Q: What does r²SCAN+D3(BJ) give for Sr7CaP4 (R3m)?
A: The average DOS within approximately ±0.4 eV of the Fermi level is 0.460 states/eV per atom, the maximum phonon frequency at Γ (simulation cell) is 270.8 cm^-1 and the energy of mixing ΔE_mix (reference states: Sr2P and Ca2P, both in space group R-3m) is 1.966 meV/atom.

Task: estimate the r²SCAN result for DyMn2O6 (P-31m).
Answer: average volume per atom 11.0 A^3/atom

Task: estimate the r²SCAN result for CsSnFBr2 (#11) (at 3 GPa).
Answer: minimum optical phonon frequency ω_min at the Γ point (imaginary modes negative) 42.46 cm^-1

Q: What does HSE give for Mg2Cd3SSe4 (R3m) (+1.5% biaxial strain in the (0001) plane)?
A: The calculated direct gap E_g,dir is 2.036 eV.

Task: estimate the PET-OMat-S (machine-learned potential) result for InAl4N5 (Imm2).
Answer: B_0 174 GPa

Task: estimate the r²SCAN+SOC result for SrZn2AgGa (I4mm) (remark: doubtful: it includes the strain energy of another functional's geometry).
Answer: E_f -0.30 eV per atom

Q: What does GGA-PBEsol give for PbReF6 (#148)?
A: The largest atomic spin magnetic moment is 1.700 μB.

Task: estimate the PET-OMat-S (machine-learned potential) result for ordered Ga0.4Al0.6Sb0.6As0.4 (#44).
Answer: Hill shear modulus 32.13 GPa, aggregate Young's modulus Y (VRH) 80.13 GPa, Poisson's ratio (Hill) 0.247, H_V (empirical estimate) 4.851 GPa, polycrystalline longitudinal elastic wave velocity v_l 4.625 km/s and transverse elastic wave velocity in the polycrystal 2.681 km/s

Task: estimate the AM05 result for Sr2HFCl2 (#115).
Answer: calculated direct gap E_g,dir 4.265 eV

Q: What does MACE-MPA-0 (machine-learned potential) give for Pb4SiGe3 (R3m)?
A: The minimum optical phonon frequency ω_min at the Γ point (imaginary modes negative) is 11.42 cm^-1.

Q: What does r²SCAN give for BaPt2Zn2 (#139) (+3.38% shear strain between [100] and [001])?
A: The average DOS within approximately ±0.2 eV of the Fermi level is 0.344 states/eV per atom, the total energy per atom referenced to zero strain is 2.888 meV/atom and the shear stress σ_s is 1.286 GPa.

Q: What does r²SCAN+SOC give for AlGaB2Sb3As (#6)?
A: The average volume per atom is 22.0 A^3/atom.

Task: estimate the r²SCAN result for CsMgTlF4 (#107).
Answer: length of lattice vector a 4.076 Å, lattice constant c 14.95 Å, ρ 5.852 g cm⁻³ and mean NN distance 2.236 Å

Q: What does GGA-PBEsol give for PtAl (#129) (remark: doubtful: two programs disagree under PBEsol)?
A: The refractive index at 193 nm is 1.966.

Q: What does rVV10 give for ordered Sn0.8Si0.2S0.8Se1.2 (#156)?
A: The B_0 is 36 GPa.

Q: What does r²SCAN give for CuBiHfS4 (#74)?
A: The length of lattice vector a is 7.491 Å, the cell parameter along the b axis is 7.589 Å, the lattice constant c is 10.90 Å, the ρ is 6.207 g cm⁻³ and the mean NN distance is 2.436 Å.

Task: estimate the PET-OMat-S (machine-learned potential) result for Sr2CuAgP2 (#187) (remark: without LO-TO splitting).
Answer: top zone-centre optical mode 266 cm^-1

Q: What does HSE give for boron monophosphide (BP) (#166) (remark: doubtful: it includes the strain energy of another functional's geometry)?
A: The E_f is -0.38 eV per atom.
Measurements on BP (cubic, F-43m) find a formation enthalpy of -29 kcal/mol (295 K, from violet phosphorus).

Task: estimate the r²SCAN result for Sc4Au3 (#166).
Answer: E_f -0.71 eV per atom

Task: estimate the GGA-PBEsol result for palladium diantimonide (PdSb2) (#58) (+2.4% uniaxial strain along [010], other dimensions held).
Answer: minimum optical phonon frequency ω_min at the Γ point (imaginary modes negative) 69.15 cm^-1

Q: What does HSE give for CaPdAlSi2 (#119)?
A: The average volume per atom is 17.6 A^3/atom.

Task: estimate the GGA-PBEsol result for Ir6Zn3Al2Ga (#71) (+1.2% shear strain between [001] and [010]).
Answer: minimum optical phonon frequency ω_min at the Γ point (imaginary modes negative) 81.45 cm^-1

Q: What does GGA-PBEsol give for ordered LiMgIn0.5Ga0.5O3 (#5)?
A: The static dielectric constant κ is 16.0.

Task: estimate the HSE result for SnHg5Se5Te (#156).
Answer: average DOS within approximately ±0.4 eV of the Fermi level 0.240 states/eV per atom